Calculated properties

1. ordered Hg0.5Cd0.25Zn0.25Te in I-4, tetragonal: GGA-PBEsol calculated energy gap 0.0 eV
2. H2InI5 in P1, triclinic: M11 calculated energy gap 7.9 eV
3. Cs2MgH4 in I4/mmm, tetragonal: WC calculated energy gap 2.9 eV
4. beta-cristobalite-type GeO2 in I-42d, tetragonal, -1.2% [001] uniaxial strain: GGA-PBEsol calculated energy gap 3.8 eV [observed: unstrained GeO2 (rutile, P42/mnm): band gap = 4.68 eV]
5. t-HfO2: HSE calculated energy gap 6.4 eV [observed: HfO2 (phase not stated): band gap = 5.68 eV]
6. Cu3AuSn2 in P-3m1, trigonal: HSE calculated energy gap 0.0 eV
7. PdNi2Al in P4/mmm: HSE calculated energy gap 0.0 eV
8. YScIn2N4 in P4mm, tetragonal: GGA-PBEsol calculated energy gap 0.6 eV
9. zinc blende GaSb: PBE0 calculated energy gap 1.5 eV [observed: band gap = 0.7 eV (ZnS type, 298 K)]
10. Mg2ZnCd3Se3Te3 in Cm, monoclinic: GGA-PBEsol calculated energy gap 0.6 eV
11. HfSiO4 in I41/amd: HSE calculated energy gap 7.2 eV [observed: HfSiO4 (amorphous): band gap = 6.0 eV]
12. ordered In0.4Ga0.6P in R3m, rhombohedral: r2SCAN50 calculated energy gap 4.0 eV [observed: In0.4Ga0.6P (alloy, F-43m): band gap = 1.85 eV (approximate, 30-35 nm film made by In ion implantation into GaP(111) and annealing)]